When interstitial arsenic in HfTi₂N₄ (space group Cmcm) is calculated with r2SCAN, the binding energy for single-As insertion is -3.11 eV, the ΔV_rel(As_i) is 17.3 Å^3 and the change in total magnetization of the cell upon insertion of one As atom is 0.00 μB.

When interstitial As in Ba6La2Fe4O15 (space group Cc) is calculated with r2SCAN+U, the binding energy for single-As insertion is -2.89 eV, the ΔV_rel(As_i) is 26.9 Å^3 and the change in total magnetization of the cell upon insertion of one As atom is -1 μB.

We ran r2SCAN on interstitial As in MoRu3 (space group P-6m2) (remark: with the framework broken) and found that its binding energy for single-As insertion is -3.26 eV.

We ran r2SCAN+rVV10 on interstitial arsenic in Zn₄Te₃Se (space group P4̄3m) and found that its binding energy for single-As insertion is -2.56 eV, its ΔV_rel(As_i) is 32.9 Å^3 and its change in total magnetization of the cell upon insertion of one As atom is 1 μB.